{"compound": "ScTi2Ir9", "space_group": "P4/mmm, No. 123", "system": "neutral vacant Ir site (site 1 of 4), 48-atom cell, from the pure elements", "method": "r2SCAN", "energy of formation [eV]": 2.40}
{"compound": "La3Ni8Sn", "space_group": "Cm, No. 8", "system": "neutral vacant Ni site (site 1 of 4), 36-atom cell, from the pure elements", "method": "PBEsol", "remark": "doubtful: a reported test of magnetic order or of stability may not show what is said of it", "energy of formation [eV]": 0.20}
{"compound": "Ta2W2Se7Te", "space_group": "Pm, No. 6", "system": "neutral native Se interstitial, 24-atom cell, from the pure elements", "method": "HSE06", "remark": "doubtful: it includes the strain energy of another functional's geometry", "energy of formation [eV]": 2.43}
{"compound": "PbCd5S3Se3", "space_group": "Cm, No. 8", "system": "neutral native Se interstitial, 36-atom cell, from the pure elements", "method": "LDA", "remark": "doubtful: it includes the strain energy of another functional's geometry", "energy of formation [eV]": 0.77}
{"compound": "Nb3ReSe8", "system": "neutral vacant Se site (site 3 of 4) in a sheet, 36-atom cell, from the pure elements", "method": "HSE06", "remark": "doubtful: it includes the strain energy of another functional's geometry", "energy of formation [eV]": 2.74}
{"compound": "Hg2SiTe4", "space_group": "I-42m, No. 121", "system": "neutral vacant Hg site, 35-atom cell, from the pure elements", "method": "PET-OMAD-S (machine-learned potential)", "energy of formation [eV]": 1.01}
{"compound": "LiMnAsO5", "space_group": "P-1, No. 2", "system": "neutral vacant Li site, 32-atom cell, from the pure elements", "method": "WC", "remark": "doubtful: it includes the strain energy of another functional's geometry", "energy of formation [eV]": 4.75}
{"compound": "HfPtS2Se2", "space_group": "P-3m1, No. 164", "system": "neutral antisite Pt on the Se sublattice, 24-atom cell, from the pure elements", "method": "LDA", "remark": "doubtful: it includes the strain energy of another functional's geometry", "energy of formation [eV]": 2.06}
{"compound": "CoNi7", "space_group": "P-6m2, No. 187", "system": "neutral B interstitial defect, 24-atom cell, Ni-rich", "method": "PBEsol", "energy of formation [eV]": 0.46}
{"compound": "Ga2Se3", "space_group": "C2/m", "system": "neutral Se vacancy (site 3 of 3), 30-atom cell, Ga-rich", "method": "r2SCAN+D4", "energy of formation [eV]": 0.50}
{"compound": "MnNi5P", "space_group": "P4/mmm, No. 123", "system": "neutral antisite Ni on the P sublattice, 28-atom cell, from the pure elements", "method": "r2SCAN+rVV10", "energy of formation [eV]": 3.82}
{"compound": "Pb3SeTe2", "space_group": "P-1, No. 2", "system": "neutral vacant Pb site (next to 3 Se and 3 Te), 24-atom cell, from the pure elements", "method": "PET-OMAD-S (machine-learned potential)", "energy of formation [eV]": 1.62}
{"compound": "IrRh2Al3", "space_group": "P4/mmm, No. 123", "system": "neutral vacant Ir site, 24-atom cell, from the pure elements", "method": "r2SCAN", "energy of formation [eV]": 2.05}
{"compound": "PtPdAuBi", "space_group": "F-43m, No. 216", "system": "neutral vacant Au site, 32-atom cell, from the pure elements", "method": "HSE06", "remark": "doubtful: it includes the strain energy of another functional's geometry", "energy of formation [eV]": 0.53}
{"compound": "MgHgSeTe", "space_group": "Pmm2", "system": "neutral Hg vacancy, 32-atom cell, from the pure elements", "method": "LDA", "remark": "doubtful: it includes the strain energy of another functional's geometry", "energy of formation [eV]": 2.42}
{"compound": "K3Au3As2", "space_group": "R-3m", "system": "neutral Au-on-As antisite, 32-atom cell, from the pure elements", "method": "rMS-RPBEl", "remark": "doubtful: it includes the strain energy of another functional's geometry", "energy of formation [eV]": 1.74}